With WC, we obtain for alpha-Ga2O3 (space group R-3c) (remark: doubtful: the pseudopotential, basis or grid may have caused an error) a heat of formation of -1.94 eV/atom. In the lab, Ga2O3 (C2/m) shows a formation enthalpy of -1079 kJ/mol.

With MS2, we obtain for Ag1 Au1 (space group P-6m2) a heat of formation of -0.04 eV/atom. In the lab, Ag0.5Au0.5 (alloy, Fm-3m) shows a formation enthalpy of -0.95 kcal/mol (solid solution).

With PET-OMat-S (machine-learned potential), we obtain for Cs1 La1 Se6 Zr2 (space group P-6m2) a heat of formation of -1.31 eV/atom.

Calculations on Nb1 Ru2 Ti1 (space group Fm-3m) with PW91 yield a heat of formation of -0.47 eV/atom.

Calculations on W3Se4Te2 (space group P3m1) with optB88-vdW yield a heat of formation of -0.08 eV/atom.

Calculations on Al2SbI (space group P-6m2) with rev-vdW-DF2 yield a heat of formation of 0.06 eV/atom.

With SCAN, we obtain for Al1 O6 Sc2 Ti1 (space group R32) (remark: doubtful: it includes the strain energy of another functional's geometry) a heat of formation of -3.36 eV/atom.

Calculations on Ag1 Cu1 S3 Th1 (space group Cmcm) with optB86b-vdW (remark: doubtful: it includes the strain energy of another functional's geometry) yield a heat of formation of -1.11 eV/atom.